Computed values

Q: What does HSE06 give for hexagonal SnPtSc [P-62m]?
A: The theoretical band gap is 0.00 eV.

Task: estimate the PET-OMat-S (machine-learned potential) result for Ni replacing Zn (Ni<sub>Zn</sub>) (6-fold site) in rhombohedral SnZn<sub>8</sub>Au<sub>6</sub> [R-3] (1 out of 16).
Answer: energy of substitution 0.93 eV

Q: What does HSE06 give for tetragonal CsCl<sub>2</sub> [I4/mmm]?
A: The volume is 42.9 A^3/atom.

Q: What does r2SCAN give for Cd replacing Ga (Cd<sub>Ga</sub>) (14-fold site) in tetragonal Ga<sub>2</sub>CuRh<sub>4</sub>Y [P4/mmm] (1 out of 8)?
A: The a-axis length is 4.355 angstrom, the unit cell dimension c is 6.276 angstrom, the doped-site bond distance d<sub>avg</sub>, averaged over the 14 nearest neighbours is 2.949 angstrom and the ΔV<sub>atom</sub>/V<sub>atom</sub> is 1.192 %.

Q: What does PBEsol give for neutral Ge on the Ga site (Ge<sub>Ga</sub>) in tetragonal GaZn<sub>2</sub>LaGe [P4/nmm] (relative to the pure elements, supercell of 40 atoms)?
A: The formation energy E<sub>f</sub> is 0.28 eV.

Task: estimate the PBEsol result for a neutral Ga interstitial in CaGa2Al [Pnma] (32-atom cell).
Answer: average DOS within approximately ±0.4 eV of the Fermi level 0.267 states/eV per atom

Q: What does HSE06 give for In replacing Hg (In<sub>Hg</sub>) in rhombohedral ordered Cd<sub>0.5</sub>Hg<sub>0.5</sub>S [R-3m] (1 out of 7)?
A: The theoretical maximum gap around the Fermi energy is 0.949 eV and the theoretical energy gap between occupied and unoccupied states is 0.000 eV.

Task: estimate the DD-RSH-CAM result for monoclinic Al<sub>2</sub>GaIn<sub>3</sub>Sb<sub>6</sub> [P2].
Answer: theoretical maximum gap around the Fermi energy 0.786 eV and theoretical energy gap between occupied and unoccupied states 0.786 eV

Q: What does HSE06 give for Mg4Se3S [R3m]?
A: The theoretical band gap is 3.67 eV.

Q: What does HSE06 give for a (001)-oriented tetragonal MnScGe surface [I4/mmm] (20.1 Å thick film) (remark: doubtful: the cells may be in different spin or electronic states, so their differences needn't come from the stated change)?
A: The average DOS within approximately ±0.2 eV of the Fermi level is 0.452 states/eV per atom, the spin polarization near E<sub>F</sub> is -23.92 % and the maximum spin magnetic moment on a single atom is 3.790 Bohr magnetons.

Q: What does mBEEF give for Mo substituting for V in TiV2Co9 [P4/mmm] (1 in 8) (remark: doubtful: it includes the strain energy of another functional's geometry)?
A: The energy of substitution is 0.72 eV.

Task: estimate the MACE-MPA-0 (machine-learned potential) result for Ag2InGaSeTe3 [P1].
Answer: transverse acoustic velocity v<sub>T</sub> in polycrystalline form 1.527 km s⁻¹ and Debye characteristic temperature from elastic data 161.2 K

Q: What does LDA give for trigonal Al<sub>6</sub>Cu<sub>2</sub>Ru [P-3m1] (remark: doubtful)?
A: The average DOS within approximately ±0.2 eV of the Fermi level is 0.386 states/eV per atom.

Q: What does HSE06 give for a (100)-oriented orthorhombic FeLaSi<sub>2</sub> surface [Cmcm] (4.1 Å thick film)?
A: The average DOS within approximately ±0.2 eV of the Fermi level is 0.521 states/eV per atom.

Task: estimate the HSE06 result for the (100) surface of KBiO2 [C2/c] (15.9 Å film).
Answer: theoretical smallest direct gap 2.944 eV

Q: What does HSE06 give for monoclinic MnTi<sub>2</sub>Se<sub>6</sub> [C2/m]?
A: The net magnetization is 0.34 Bohr magnetons per atom.

Q: What does AM05+U+SOC give for cubic BiSnBa<sub>2</sub>O<sub>6</sub> [Fm-3m]?
A: The average DOS within approximately ±0.4 eV of the Fermi level is 0.105 states/eV per atom.

Q: What does HSE06 give for La replacing Ba (La<sub>Ba</sub>) in tetragonal Ti<sub>5</sub>Ba<sub>2</sub>O<sub>9</sub> [P4/mmm] (1 out of 4)?
A: The average DOS within approximately ±0.4 eV of the Fermi level is 0.206 states/eV per atom.

Q: What does PBEsol give for neutral Au on the Mg site (Au<sub>Mg</sub>) (site 2 of 5) in tetragonal In<sub>3</sub>AuMg<sub>12</sub> [P4/mmm] (relative to the pure elements, supercell of 32 atoms)?
A: The formation energy E<sub>f</sub> is -0.73 eV.

Q: What does HSE12s give for rhombohedral Lu<sub>8</sub>C<sub>3</sub>N [R-3m]?
A: The theoretical band gap is 0.00 eV.

Q: What does r2SCAN+rVV10 give for neutral Tl on the I site (Tl<sub>I</sub>) in a sheet of TlAcI (cell size N<sub>atoms</sub> = 24)?
A: The net spin magnetisation per cell is 2 Bohr magnetons and the maximum spin magnetic moment on a single atom is 0.669 Bohr magnetons.

Task: estimate the r2SCAN result for rhombohedral Nb<sub>4</sub>Ta<sub>3</sub>C<sub>7</sub> [R-3m].
Answer: average DOS within approximately ±0.4 eV of the Fermi level 0.326 states/eV per atom

Task: estimate the PET-OMat-S+D3(BJ) (machine-learned potential) result for triclinic ordered CuInTe<sub>0.5</sub>Se<sub>0.5</sub>S [P1].
Answer: volume 23.8 A^3/atom

Q: What does B1WC give for orthorhombic ordered PbTe<sub>0.875</sub>Se<sub>0.125</sub> [Fmm2]?
A: The theoretical band gap is 0.21 eV.